Calculated properties

Calculations on a 2D sheet of GaInS2 (two layers, turned 180°, S over Ga) with PBE+D3(BJ) yield a binding energy of the two layers of 0.283 J/m². Calculations on a 2D sheet of CdF2 (two layers, turned 180°, F over F) with PET-MAD-S 1.6+D3(BJ) (machine-learned potential) yield a binding energy of the two layers of 0.111 J/m². With PBE+D3(BJ), we obtain for a sheet of Cd2AsBr (two layers, parallel, Cd over Cd) a binding energy of the two layers of 0.277 J/m². Calculations on a 2D sheet of GaInSSe (two layers, parallel, Se over S) with PBEsol+D3 yield a binding energy of the two layers of 0.189 J/m². Calculations on a sheet of Tl2O (two layers, turned 180°, Tl over a deeper Tl) with MACE-MPA-0 (machine-learned potential) yield a binding energy of the two layers of 0.053 J/m². Calculations on a 2D sheet of Ga2TeSe (two layers, turned 180°, Te over a hollow) with r2SCAN+D3(BJ) yield a binding energy of the two layers of 0.249 J/m². With SevenNet-l3i5+D3(BJ) (machine-learned potential), we obtain for a sheet of Bi2Se2Te (two layers, parallel, Se over Se) a binding energy of the two layers of 0.216 J/m². Calculations on a 2D sheet of In2S3 (two layers, parallel, S over a deeper S) with PET-OMAD-S+D3(BJ) (machine-learned potential) yield a binding energy of the two layers of 0.526 J/m².